Crystal & Symmetry & System & Method & Calculated bandgap energy [eV] & measured \\
\hline
CuAg3TeS & P4_332 & - & HSE06+D3 & 0.76 & - \\
OsAlMnO6 & P-42_1m & - & HSE06 & 1.38 & - \\
Mg3NTe2 & C2/m & - & r2SCAN+rVV10 & 0.97 & - \\
Au4S & P-43m & non-spin-polarized & r2SCAN+rVV10 & 0.39 & - \\
PdWO4 & Cmcm & no spin & r2SCANh & 1.48 & - \\
MoAl2O5 & C2/m & - & r²SCAN & 1.23 & - \\
GaAgGe2As4 & I-4 & - & r²SCAN & 0.00 & - \\
TaAg2SbO6 & P2_1/c & - & r2SCAN+rVV10 & 1.20 & - \\
BaI2 & P42/mnm & - & HSE06 & 4.85 & - \\
Mn2Bi2O3S2 & I4/mmm & - & HSE06 & 0.81 & - \\
BeMgSi & F-43m & - & HSE06 & 0.00 & - \\
iron monoboride & Cmcm & - & PBEsol & 0.00 & FeB (Pnma): band gap = 0 eV (a metal, no gap) \\
Nb2TiMg & P6_3/mmc & - & r²SCAN & 0.00 & - \\
Li2FeF4 & P42/mnm & - & r2SCAN+U & 3.83 & - \\
MnNb3P4 & Pnnm & - & r2SCAN+rVV10 & 0.00 & - \\
GaInCuAgS4 & I-4 & - & r²SCAN & 0.78 & - \\